Computed values

According to r²SCAN+rVV10, PbIBr2 (space group C2/m, #12) has a b-axis hole mass m_h,b of 0.72 m_e and a hole effective mass m_h* at 6° from [100] of 28 m_e.

According to r²SCAN, hexagonal NiSe (space group P63/mmc, #194) has a valence-band hole effective mass within the ab plane of 0.85 m_e and a c-axis hole effective mass of 0.29 m_e.

According to r²SCAN, Sr3Th2NpN6 (space group C2/m, #12) has a m_h* (∥ a) of 1.3 m_e, a b-axis hole mass m_h,b of 1.6 m_e and a hole effective mass perpendicular to the ab plane of 10 m_e.

At the r²SCAN+rVV10 level, CsH2F (space group Pmmn, #59) shows a b-axis hole mass m_h,b of 1.2 m_e and a m_h* (∥ a) of 1.4 m_e.

At the r²SCAN level, Lu(IO3)3 (space group P21/c, #14) shows a hole effective mass m_h* at 11° from [100] of 6.0 m_e, a b-axis hole mass m_h,b of 12 m_e and a hole effective mass at 11 degrees from the direction perpendicular to the ab plane of 16 m_e.

At the r²SCAN level, Fr2Pb2Ge2O7 (space group P-3m1, #164) shows a valence-band hole effective mass within the ab plane of 3.6 m_e and a c-axis hole effective mass of 46 m_e.

According to r²SCAN, Cs2Al2As2O7 (space group Imm2, #44) has a b-axis hole mass m_h,b of 2.2 m_e and a m_h* (∥ a) of 5.9 m_e.

According to r²SCAN, Ca3Mg2Cu2As4 (space group P-3m1, #164) has a valence-band hole effective mass within the ab plane of 0.19 m_e and a c-axis hole effective mass of 13 m_e.

At the r²SCAN+rVV10 level, AgC4NH3I (space group P-1, #2) shows a hole effective mass m_h* at 4° from [100] of 0.90 m_e, an effective mass of holes at 8° to the b-axis of 2.4 m_e and a hole effective mass perpendicular to the ab plane of 29 m_e.

According to r²SCAN+U, W(PO4)F (space group C2/c, #15) has a hole effective mass at 7 degrees from the direction perpendicular to the ab plane of 7.9 m_e, a b-axis hole mass m_h,b of 8.4 m_e and a hole effective mass m_h* at 7° from [100] of 26 m_e.

At the r²SCAN+U level, Hg2MnF8 (space group C2/m, #12) shows a m_h* (3° from c) of 1.0 m_e and a hole effective mass at 3° from the normal to the bc plane of 7.2 m_e.

At the r²SCAN+rVV10 level, K2SrCd2S4 (space group C2/m, #12) shows a c-axis hole effective mass of 0.46 m_e, a b-axis hole mass m_h,b of 3.5 m_e and a m_h* (⊥ bc plane) of 37 m_e.

According to r²SCAN+rVV10, Rb2SrBr4 (space group Pbam, #55) has a b-axis hole mass m_h,b of 1.8 m_e, a c-axis hole effective mass of 2.6 m_e and a m_h* (∥ a) of 4.7 m_e.

At the r²SCAN+rVV10 level, C6H10ClNO (space group C2/c) shows a b-axis hole mass m_h,b of 2.1 m_e and an effective hole mass 4° away from the [101] direction of 6.0 m_e.

At the r²SCAN+U+rVV10 level, CoC8O4F4·4H2O (space group P-1, #2) shows an effective hole mass 13° away from the [11−1] direction of 12 m_e and an effective hole mass 21° away from the [1−11] direction of 36 m_e.

At the r²SCAN level, Li4Pu3SbS8 (space group R-3m, #166) shows a valence-band hole effective mass within the ab plane of 31 m_e.